Computed values

Compound  Space group  Case  Functional  Remark  Result
Nb5Cu (101)  #123  12.4 Å thin film  SG4  -  work function Φ 3.43 eV
Mo2VSe2Te4  P3m1  Sb substituting for Se (site 1 of 2), 1 in 8  rVV10  doubtful  ΔE_sub 1.24 eV
AsTe2  -  slab model of the (0001) surface, ~11 Å thick  r²SCAN  -  DOS within ~0.2 eV of EF 0.978 states/eV per atom
HfGeO4  #88  As_O defect, substituted fraction x = 1/16  HSE  -  ΔE_sub 8.14 eV